First-principles data

orthorhombic MgPdGa (Pnma, No. 62) was studied in DFT-LDA (remark: doubtful: it includes the strain energy of another functional's geometry), where its ΔH_f equals -0.61 eV atom⁻¹.